compound	space group	system	method	remark	result
Li₂AcBS₄	I-42m	(100) surface plane, 15.8 Å film	HSE06	-	average nearest-neighbor distance 2.190 Å; distance between the top and bottom atomic planes of the slab 15.19 Å; smallest interatomic separation 1.920 Å
NbO (niobium monoxide)	Pm-3m	(110) surface plane, 9.9 Å film	optB88-vdW	-	D(E) averaged from about 0.2 eV below to about 0.2 eV above EF 0.617 states/eV per atom
SrPdSb	I4₁md	Ca replacing Sr (Ca_Sr), 1 in 10	r²SCAN	-	substitution energy 0.3 eV
Ba₃Fe₂InO₉	P-3m1	Zn replacing Fe (Zn_Fe), 1 in 4	r²SCAN	doubtful	D(E) averaged from about 0.4 eV below to about 0.4 eV above EF 0.306 states/eV per atom; DOS spin polarization near EF -36.32 %; cell spin magnetic moment 10.8 μB
NbNi₂Al	P6₃/mmc	-	PET-OMat-S (machine-learned potential)	-	formation energy per atom -0.5 eV atom⁻¹
Ca₂ZnNAs	P4/mmm	Sn replacing As (Sn_As), 1 in 6	r²SCAN	-	a-axis lattice constant 4.935 Å; c 3.868 Å; average distance from the impurity site to the 12 nearest atoms 3.304 Å; volumetric strain based on volume per atom 1.960 %
SrNiSn2Ge	I4mm	neutral Sr vacancy, 25-atom cell	HSE03	-	D(E) averaged from about 0.4 eV below to about 0.4 eV above EF 0.344 states/eV per atom
CsCaI₃ (cesium calcium iodide)	R-3c	neutral native I interstitial (Iᵢ), 30-atom cell, from the pure elements	r²SCAN	doubtful: the cell, or its vacuum, may be too small for this result	ΔEf 0.9 eV
Ba₂La₄As₃N₂	I4/mmm	(101) surface plane, 14.3 Å film	r²SCAN	-	average nearest-neighbor distance 2.664 Å; distance between the top and bottom atomic planes of the slab 13.57 Å; smallest interatomic separation 2.245 Å
Y2Pt4Al3Sn	C222	Ir substituting for Pt (site 1 of 3), 1 in 12	PBEsol	-	a-axis lattice constant 5.882 Å; lattice parameter b 5.906 Å; c 10.71 Å; average distance from the impurity site to the 4 nearest atoms 2.466 Å; volumetric strain based on volume per atom -0.195 %
Mg3Ag4Al	R-3m	neutral Mg-on-Al antisite, 32-atom cell	r²SCAN	-	D(E) averaged from about 0.4 eV below to about 0.4 eV above EF 0.259 states/eV per atom
HfIr₃B₄	P-3	neutral Ir vacancy (V_Ir), 48-atom cell	rev-vdW-DF2	-	D(E) averaged from about 0.4 eV below to about 0.4 eV above EF 0.242 states/eV per atom
RuRh₇Pt₄	P-3m1	-	WC	-	D(E) averaged from about 0.4 eV below to about 0.4 eV above EF 1.452 states/eV per atom
Ba3CaSr2Fe2O12	P-4	-	vdW-DF	doubtful	magnetic moment 0.4 Bohr magnetons per atom
rocksalt magnesium selenide	Fm-3m	Ta replacing Mg (Ta_Mg), 1 in 27	LDA	doubtful: it includes the strain energy of another functional's geometry	substitution energy 3.8 eV
Mg₃BN₃ (magnesium boron nitride)	P4/mmm	Ni replacing B (Ni_B), 1 in 4	TASK	-	cell spin magnetic moment 3.008 μB; largest single-site spin moment (m_max) 1.138 μB
Ag₅In₄	P-1	(001) surface plane, 8.8 Å film	optPBE-vdW	-	workfunction 4.3 eV
PbTe₂	Pa-3	neutral Pb on the Te site (Pb_Te), 24-atom cell	r²SCAN	-	mean radial displacement of the defect's first coordination shell (positive outward) -0.027 Å; largest displacement magnitude among host-lattice atoms 0.078 Å
Mn2AsSb	P-6m2	(11-20) surface, 3.7 Å film	v2-sregTM	-	D(E) averaged from about 0.2 eV below to about 0.2 eV above EF 0.618 states/eV per atom; largest single-site spin moment (m_max) 3.631 μB
Rh₆Al₂B	Fm-3m	(111) surface plane, 13.5 Å film	HSE06	-	theoretical E_gap 0.0 eV
β-SrCN2	R-3m	(11-20) surface, 5.9 Å film	HSE06	-	theoretical minimum direct band gap 3.364 eV
Zr₃Ta₂C₅	-	thin film exposing the (100) face, about 14 Å thick ({211} on the underlying cubic axes), with Al for the outermost Ta	HSE06	-	D(E) averaged from about 0.2 eV below to about 0.2 eV above EF 0.277 states/eV per atom
AuPS2	Pm	sheet, 1 layer	HSEsol	-	theoretical minimum direct band gap 1.767 eV
TaWV₂S₈	Pmm2	Al replacing vanadium (Al_V) (site 1 of 2), 1 in 4	LDA	-	D(E) averaged from about 0.4 eV below to about 0.4 eV above EF 0.572 states/eV per atom; largest single-site spin moment (m_max) 0.000 μB
perovskite calcium ferrate(IV)	Pnma	-	SevenNet-l3i5 (machine-learned potential)	-	volume per atom 11 Å^3/atom
Mo₂SeTe₃	-	neutral Te vacancy (V_Te) (site 1 of 3) in a sheet, 36-atom cell	PBEsol	-	out-of-plane distance between the outermost atoms 4.027 Å; mean radial displacement of the defect's first coordination shell (positive outward) -0.016 Å; largest displacement magnitude among host-lattice atoms 0.226 Å
Ir₄Rh₆Ni₃Pt	P1	-	HSE06	-	formation energy per atom 0.1 eV atom⁻¹
Ga₄BAs₅	R3m	neutral Ga vacancy (V_Ga) (site 1 of 4), 40-atom cell, from the pure elements	LDA	doubtful: it includes the strain energy of another functional's geometry	ΔEf 2.8 eV
PdAgCu₄Sn₂	Pm	neutral Sn on the Cu site (Sn_Cu) (site 1 of 4), 32-atom cell	HSE06	-	D(E) averaged from about 0.4 eV below to about 0.4 eV above EF 0.221 states/eV per atom
YNiF₅	C2/c	(110) surface plane, 10.1 Å film	r²SCAN	not the ground state	surface energy γ 0.9 J/m²
Ca₃Pd₂Sn₃	C2/m	-	HSE06	-	D(E) averaged from about 0.2 eV below to about 0.2 eV above EF 0.347 states/eV per atom
Si₂SSe₃	C2/m	-	MACE-MPA-0+D3(BJ) (machine-learned potential)	-	formation energy per atom -0.5 eV atom⁻¹